{"formula": "Cd5BeS3Te3", "sg": "Cm", "xc": "PET-OMat-S+D3(BJ) (machine-learned potential)", "E_f [eV/atom]": -0.51}
{"formula": "Ta3NbV2N3", "sg": "P1", "xc": "PBEsol", "E_f [eV/atom]": -1.05}